Computed values

crystal; space group; case; theory; remark; result; observed
SrBiO₅As; P-1, no. 2; at a temperature of 300 K; r2SCAN; -; "a-axis phonon thermal conductivity κ_ph 3.0 W m-1 K-1; phonon thermal conductivity along b 2.6 W m-1 K-1; c-axis phonon thermal conductivity k_ph 3.2 W m-1 K-1"; -
ZnTaO3F; P-1; -; r2SCAN; -; "highest lattice vibrational frequency 1015 cm⁻¹; maximum longitudinal phonon frequency at the Gamma point 1015 cm⁻¹; centroid of the phonon DOS 343 cm⁻¹; equivalent Debye temperature for the first phonon frequency moment 659 K; widest gap in the phonon density of states 112 cm⁻¹; ZPE 63.9 meV atom⁻¹"; -
lithium aluminium chloride; P2₁/c, no. 14; electrons as charge carriers; r2SCAN+SOC; -; "600 K Seebeck coefficient when doped to 1e+18 carriers per cubic centimeter -494 μV K⁻¹; 600 K Seebeck coefficient when doped to 1e+19 carriers per cubic centimeter -298 μV K⁻¹; 600 K Seebeck coefficient when doped to 1e+20 carriers per cubic centimeter -124 μV K⁻¹"; -
Ba3Mg2As4; C2/m; -; HSE06; -; "high-frequency dielectric constant 8.63; real part of the refractive index 2.94; optical birefringence 0.104; optical reflectivity at photon energies below E_g 0.242; electronic polarizability volume 45.2 Å³ per formula unit"; -
diamond cubic elemental silicon; Fd-3m, no. 227; -; r2SCAN; -; r2SCAN band gap at room temperature 0.68 eV; band gap 1.1 eV (crystalline)
Ba₃Si₂As₄; C2/c, no. 15; at a temperature of 300 K; r2SCAN+rVV10; -; "cubic force at classical thermal amplitudes (% of harmonic) 20; percentage share of four-phonon interactions in the scattering of heat-conducting phonons 13; percentage of κ_lat carried by phonon coherences 11"; -
Ag2CuSbS4; I-42m; -; r2SCAN; -; DOS(E_F) (with SOC) 0.004 per eV per atom; -
Zn₄Te₃Se; P-43m, no. 215; 3d5/2 core orbital of selenium; HSE06; -; binding energy E_B (E_VBM = 0) 53.04 eV; -
NbS2F2; P-1; at 300 K; r2SCAN+rVV10; -; "median group velocity of heat-carrying phonons along the direction of highest thermal conductivity 3.6 km s⁻¹; median lifetime of phonons carrying heat along the best-conducting direction 17 ps"; -
B27 iron monoboride; -; -; r2SCAN; -; "mean phonon frequency ⟨ω⟩ for Fe atoms 246 cm⁻¹; mean phonon frequency ⟨ω⟩ for B atoms 583 cm⁻¹"; -
monazite-type lanthanum orthovanadate; -; at a temperature of 600 K; r2SCAN; -; "cubic force at classical thermal amplitudes (% of harmonic) 21; percentage share of four-phonon interactions in the scattering of heat-conducting phonons 17; percentage of κ_lat carried by phonon coherences 41"; -
Sn₃In₂S₇; P2₁/m, no. 11; -; r2SCAN+SOC; The undoped crystal's own electrons and holes change the coefficient by 10 μV/K or more up to 10¹⁸ per cm³ at 600 K and up to 10¹⁹ at 900 K, and the second set's often at heavier doping and lower temperature too. Those values hang on the gap, and on giving electrons and holes the same relaxation time. r2SCAN usually makes a gap too narrow. HSE06 gives these bands a gap of 1.02 eV; "Seebeck coefficient at zero doping and T = 600 K -109 μV K⁻¹; Seebeck coefficient at zero doping and T = 900 K -59 μV K⁻¹"; -